Computed values

DFT (r2SCAN) gives BaK₄O₄Sr in P3̄m1 a formation energy from the elements of -1.77 eV atom⁻¹.
DFT (r2SCAN) predicts that Bi4Nb10TcTeO36 in P1 has a formation energy from the elements of -2.39 eV atom⁻¹.
r²SCAN+rVV10 gives Al₃LuTe₆ in P3̄1c a formation energy from the elements of -0.76 eV atom⁻¹.
r²SCAN+rVV10 gives BiPb₃Te₄ in Pm3̄m a formation energy from the elements of -0.37 eV atom⁻¹.
DFT (r2SCAN) predicts that TiV4MnRu2 in P4/mmm has a formation energy from the elements of -0.40 eV atom⁻¹.
DFT (r2SCAN) gives Cs₂Mg₂O₁₂RhSb₃ in P1̄ a formation energy from the elements of -1.87 eV atom⁻¹.
r²SCAN+rVV10 predicts that Ge34Sb5 in P-1 has a formation energy from the elements of 0.06 eV atom⁻¹.
DFT (r2SCAN) gives Ni₆Pt₅Ru in Pmmm a formation energy from the elements of -0.06 eV atom⁻¹.
DFT (r2SCAN) gives C₃Ca₂₀O₄₂Si₈ in P1 a formation energy from the elements of -3.11 eV atom⁻¹.
DFT (r2SCAN) gives Al₂BaCu₃ in Cmcm a formation energy from the elements of -0.25 eV atom⁻¹.
DFT (r2SCAN) predicts that Ta13C12Sb in R-3m has a formation energy from the elements of -0.64 eV atom⁻¹.
DFT (r2SCAN) gives CaO₄Ru in Pbcn a formation energy from the elements of -1.82 eV atom⁻¹.
DFT (r2SCAN) gives Al₅GaGeTi₂ in I4̄m2 a formation energy from the elements of -0.36 eV atom⁻¹.
DFT (r2SCAN) predicts that BiScTe₃ in R3m has a formation energy from the elements of -0.83 eV atom⁻¹.
DFT (r2SCAN) predicts that Ac₃S₂Sn in Pmma has a formation energy from the elements of -1.79 eV atom⁻¹.
DFT (r2SCAN) predicts that Bi₄Br₆Ca₁₂I₃K₃Se₃ in Pm3̄n has a formation energy from the elements of -1.73 eV atom⁻¹.
r²SCAN+rVV10 gives As₂F₆Hg₆S₂Si in P3m1 a formation energy from the elements of -1.46 eV atom⁻¹.
revTPSS predicts that Ge₂PtRh in Pmn2₁ has a formation energy from the elements of -0.58 eV atom⁻¹.
DFT (r2SCAN) predicts that B₂S₄Sr in P2₁/c has a formation energy from the elements of -1.10 eV atom⁻¹.
r²SCAN+U predicts that Co₂CuHO₄ in P321 has a formation energy from the elements of -1.12 eV atom⁻¹.
DFT (r2SCAN) gives K2Cu6P5 in I4/mmm a formation energy from the elements of -0.21 eV atom⁻¹.
DFT (r2SCAN) gives Al₃CdGa₃₂N₃₆ in P3 a formation energy from the elements of -0.68 eV atom⁻¹.
DFT (r2SCAN) predicts that NiZn₃ in P6₃cm has a formation energy from the elements of -0.14 eV atom⁻¹.
DFT (r2SCAN) gives BeNi₂Si in P2₁ a formation energy from the elements of -0.52 eV atom⁻¹.